Simulation summary

With HSE06 hybrid DFT, we obtain for the (010) face of Rh2O3(II) (O-terminated, with 2 O beneath, from the bulk band edges) an EA of 4.47 eV.

With HSE06 hybrid DFT, we obtain for Rb2AgAsS4(010) (P-1) (Rb-terminated, with S beneath, from the bulk band edges) an EA of 1.92 eV.